Computed values

PBE0 run on ordered In0.5Ga0.5Te (space group P-6m2), Pb_Ga, 12.5% Pb substitution (remark: doubtful) finished: net spin magnetic moment per cell = 0.000 μB, highest spin moment of any atom = 0.000 μB
DFT-r2SCAN run on LiAgReI6 (space group R3), sheet, 1 layer finished: E_vac − E_CBM = 4.94 eV
DFT-PBEsol run on BiMnSbTe4, neutral V_Te (next to 3 Sb) in a sheet, supercell size: 28 atoms finished: vertical distance between the top and bottom atoms = 10.57 Å, mean outward relaxation of the nearest neighbours around the defect = -0.128 Å, largest displacement of a host atom = 0.143 Å
PBE+D3(BJ) run on HfTe2 (space group P-3m1), two-dimensional crystal, 1L nanosheet finished: density of states within about 0.2 eV of the Fermi energy = 0.291 states/eV per atom
rSCAN run on CsPbICl2 (space group P4/mmm) finished: hole effective mass (harmonic mean over directions) = 0.183 m_e
HSE06@PBE run on rutile GeO2 (space group P4_2/mnm), (101)-oriented surface, film 9.7 angstroms in thickness finished: calculated band gap = 3.29 eV [experiment: bulk GeO2 (rutile, P42/mnm): band gap = 4.6 eV]
DFT-PBEsol run on MgO, (110) slab, around 12 angstroms thick, outermost magnesium swapped out for zinc finished: E_vac − E_VBM = 5.77 eV
AM05 run on SnGe2Se3 (space group P3m1) (remark: doubtful: it includes the strain energy of another functional's geometry) finished: ΔEf = -0.31 eV per atom
PET-OMat-S (machine-learned potential) run on Ge2SbAuTe5 (space group P3m1), (11-20)-oriented surface, film 4.3 angstroms in thickness finished: surface energy γ = 0.10 J m⁻²
DFT-PBEsol run on ZnCd3O4 (space group Pm-3m) (remark: doubtful: the cell and its end members may not have kept one structure) finished: enthalpy of mixing ΔH_mix from the Fm-3m end members CdO and ZnO = 70.32 meV per atom
HSE03 run on Li12Cl9I2Br (space group C2/m) finished: calculated band gap = 4.74 eV
DFT (LDA) run on B4N3P (space group R-3m), two-dimensional crystal, 1L nanosheet finished: cleavage energy = 0.18 J m⁻²